First-principles data

harmonic transition-state theory on RPBE//rev-vdW-DF2 gives the surface reaction BH₂N(C(CH₃)(NCH₃))(CH₃)(ads) → BHN(C(CH₃)(NCH₃))(CH₃)(ads) + H(ads) on Rh(111) (remark: a lower, chelated state may have been missed) a log10 of the forward rate constant in s⁻¹ (200 °C) of 12.1, a log10 of the forward rate constant in s⁻¹ (300 °C) of 12.2 and a log10 of the forward rate constant in s⁻¹ (400 °C) of 12.3. harmonic transition-state theory on optB88-vdW//rev-vdW-DF2 predicts that the reaction Co(Me-amd)2* → Co(CH3NC(CH2)NCH3)(Me-amd)* + H* on Si-terminated CoSi2(111) precovered with 6.1 I per nm² (1.49 nm² cell, Me-amd: N,N'-dimethylacetamidinate) (remark: the same calculation in rev-vdW-DF2 missed its lab check on clean surfaces' barriers; an adsorbed state may be short-lived; the surface itself rearranges; the search may have missed a lower arrangement of the layer; may be too fast, as any rise to the separated fragments isn't counted) has a log10 of the forward rate constant in s⁻¹ (200 °C) of -9.5, a log10 of the forward rate constant in s⁻¹ (300 °C) of -5.9 and a log10 of the forward rate constant in s⁻¹ (400 °C) of -3.4. harmonic transition-state theory on r2SCAN+rVV10//rev-vdW-DF2 predicts that the reaction MoO2(acac)2* → MoO2(acac)* + acac* on Mo(111) (acac: acetylacetonate) (remark: the same calculation in rev-vdW-DF2 missed its lab check on barriers; no saddle, as the path falls straight to the products) has a log10 of the forward rate constant in s⁻¹ (200 °C) of 10.3, a log10 of the forward rate constant in s⁻¹ (300 °C) of 10.8 and a log10 of the forward rate constant in s⁻¹ (400 °C) of 11.1. harmonic transition-state theory on rev-vdW-DF2 gives the dissociation of adsorbed PtI into adsorbed Pt and I on Pt(111) (remark: this method missed its lab check on barriers) a log10 of the forward rate constant in s⁻¹ (200 °C) of 8.3, a log10 of the forward rate constant in s⁻¹ (300 °C) of 9.0, a log10 of the forward rate constant in s⁻¹ (400 °C) of 9.5 and a log10 of the backward rate constant in s⁻¹ (300 °C, per site at unit coverages) of 10.0. harmonic transition-state theory on RPBE//rev-vdW-DF2 gives Hf(HI)(NH)I₂(ads) → Hf(NH)I₂(ads) + HI(ads) on mixed-terminated (Hf/N) HfN(100) (remark: freeing the products takes more than this barrier; a reactant or product has no intact minimum) a log10 of the forward rate constant in s⁻¹ (200 °C) of 10.2, a log10 of the forward rate constant in s⁻¹ (300 °C) of 10.7 and a log10 of the forward rate constant in s⁻¹ (400 °C) of 11.0. harmonic transition-state theory on rev-vdW-DF2 gives the reaction Ru(cyclo[C(CH2CH2)CHCHCHCH])(EtCp)* → Ru(EtCp)* + cyclo[C(CH2CH2)CHCHCHCH]* on Al/Ru-terminated RuAl(110) (remark: this method missed its lab check on barriers; an adsorbate's ring lies on the surface, and has nearly left its metal) a log10 of the forward rate constant in s⁻¹ (200 °C) of 6.7, a log10 of the forward rate constant in s⁻¹ (300 °C) of 7.9 and a log10 of the forward rate constant in s⁻¹ (400 °C) of 8.7. harmonic transition-state theory on rev-vdW-DF2 predicts that the surface reaction WO(C₂H₅)F₃_ads → WOF₃_ads + C₂H₅_ads over W(110) (remark: this method missed its lab check on barriers) has a log10 of the forward rate constant in s⁻¹ (200 °C) of 7.1, a log10 of the forward rate constant in s⁻¹ (300 °C) of 8.2, a log10 of the forward rate constant in s⁻¹ (400 °C) of 9.0 and a log10 of the backward rate constant in s⁻¹ (300 °C, per site at unit coverages) of -0.7. harmonic transition-state theory on rev-vdW-DF2 predicts that the elementary step *CH₃NC(CH₃)N → *CH₃CNCH₃ + *N on the Ni/Si-terminated (010) facet of NiSi in the cell setting with b < a < c (remark: this method missed its lab check on barriers) has a log10 of the forward rate constant in s⁻¹ (200 °C) of 2.4, a log10 of the forward rate constant in s⁻¹ (300 °C) of 4.2, a log10 of the forward rate constant in s⁻¹ (400 °C) of 5.4 and a log10 of the backward rate constant in s⁻¹ (300 °C, per site at unit coverages) of -0.2. harmonic transition-state theory on rev-vdW-DF2 predicts that the reaction CHC(O)CC(CH)O* → CHC(O)CCO* + CH* on Ir(100) (remark: this method missed its lab check on barriers) has a log10 of the forward rate constant in s⁻¹ (200 °C) of 5.0, a log10 of the forward rate constant in s⁻¹ (300 °C) of 6.5, a log10 of the forward rate constant in s⁻¹ (400 °C) of 7.6 and a log10 of the backward rate constant in s⁻¹ (300 °C, per site at unit coverages) of 3.9. harmonic transition-state theory on rev-vdW-DF2 gives the conversion of adsorbed Ru(acac)2(CO)₂ into adsorbed Ru(CH₃C(O)CHC(CH₂)O)(acac)(CO)₂ plus adsorbed H on Ru(10-15) covered beforehand with 5.9 O per nm² (1.69 nm² cell, acac: acetylacetonate) (remark: this method missed its lab check on clean surfaces' barriers; the layer rearranges into a higher form than its reference, and a lower one may exist; the search may have missed a lower arrangement of the layer; may be too fast, as any rise to the separated fragments isn't counted) a log10 of the forward rate constant in s⁻¹ (200 °C) of 3.9, a log10 of the forward rate constant in s⁻¹ (300 °C) of 5.5, a log10 of the forward rate constant in s⁻¹ (400 °C) of 6.6 and a log10 of the reaction probability per collision from the gas (300 °C, if the layer doesn't block it) of -0.1. harmonic transition-state theory on optB88-vdW//rev-vdW-DF2 gives the reaction Al(CH3CH(CH2)CH3)(hfac)* → Al(hfac)* + CH3CH(CH2)CH3* on Al/Cu-terminated η2-CuAl(001) (axes b < c < a) (hfac: hexafluoroacetylacetonate) (remark: the same calculation in rev-vdW-DF2 missed its lab check on barriers) a log10 of the forward rate constant in s⁻¹ (200 °C) of -7.0, a log10 of the forward rate constant in s⁻¹ (300 °C) of -3.5, a log10 of the forward rate constant in s⁻¹ (400 °C) of -1.0 and a log10 of the backward rate constant in s⁻¹ (300 °C, per site at unit coverages) of 1.2. harmonic transition-state theory on r2SCAN+rVV10//rev-vdW-DF2 predicts that the reaction Co(acac)2* → Co(acac)* + acac* on Co/Si-terminated CoSi(100) precovered with 3.8 I per nm² (1.56 nm² cell, acac: acetylacetonate) (remark: the same calculation in rev-vdW-DF2 missed its lab check on clean surfaces' barriers; the energy of spin polarization is rev-vdW-DF2's; a pose with a barely broken bond is lower; an adsorbed state may be short-lived; the surface itself rearranges; the search may have missed a lower arrangement of the layer; a lower path may have been missed; only an estimate, as no saddle converged; the slab's lower magnetic state isn't used; may be too fast, as any rise to the separated fragments isn't counted; may be off by tenths of an eV, from the treatment of spin; may be bound too weakly, as this method favours another spin) has a log10 of the forward rate constant in s⁻¹ (200 °C) of 5.4, a log10 of the forward rate constant in s⁻¹ (300 °C) of 6.7 and a log10 of the forward rate constant in s⁻¹ (400 °C) of 7.6. harmonic transition-state theory on optB88-vdW//rev-vdW-DF2 predicts that the reaction Al(N(CH3)2)2(Me-amd)* → Al(N(CH3)2)(Me-amd)* + N(CH3)2* on Al-terminated Ni2Al3(10-11) (Me-amd: N,N'-dimethylacetamidinate) (remark: the same calculation in rev-vdW-DF2 missed its lab check on barriers; the barrier may be far too high, as the path may not begin at the reactant's lowest pose) has a log10 of the forward rate constant in s⁻¹ (200 °C) of 5.2, a log10 of the forward rate constant in s⁻¹ (300 °C) of 7.0, a log10 of the forward rate constant in s⁻¹ (400 °C) of 8.3, a log10 of the backward rate constant in s⁻¹ (300 °C, per site at unit coverages) of 2.8 and a log10 of the reaction probability per collision from the gas (300 °C) of 0.0. harmonic transition-state theory on rev-vdW-DF2 predicts that the reaction AlH3(N(CH3)3)* → AlH2(N(CH3)3)* + H* on Al-terminated Al3Ti(110) precovered with 17.1 Al per nm² (supercell area of 1.4 nm²) (remark: this method missed its lab check on clean surfaces' barriers; the saddle has no imaginary mode on a rigid slab; may be too fast, as any rise to the separated fragments isn't counted) has a log10 of the forward rate constant in s⁻¹ (200 °C) of 10.8, a log10 of the forward rate constant in s⁻¹ (300 °C) of 11.3, a log10 of the forward rate constant in s⁻¹ (400 °C) of 11.6 and a log10 of the reaction probability per collision from the gas (300 °C) of 0.0. harmonic transition-state theory on optB88-vdW//rev-vdW-DF2 predicts that CH₃CCHNCH₃* → CH₃NCHCCH₂* + H* on Al/Cu-terminated θ-CuAl₂(101) (remark: the same calculation in rev-vdW-DF2 missed its lab check on barriers; the surface itself rearranges) has a log10 of the forward rate constant in s⁻¹ (200 °C) of 0.9, a log10 of the forward rate constant in s⁻¹ (300 °C) of 3.1 and a log10 of the forward rate constant in s⁻¹ (400 °C) of 4.6. harmonic transition-state theory on RPBE//rev-vdW-DF2 predicts that dissociation of adsorbed SiCl₂N(CH₃)₂ into SiClN(CH₃)₂* and Cl* on Si-terminated Mo₅Si₃(110) has a log10 of the forward rate constant in s⁻¹ (200 °C) of 8.8, a log10 of the forward rate constant in s⁻¹ (300 °C) of 9.6, a log10 of the forward rate constant in s⁻¹ (400 °C) of 10.1 and a log10 of the backward rate constant in s⁻¹ (300 °C, per site at unit coverages) of 1.8.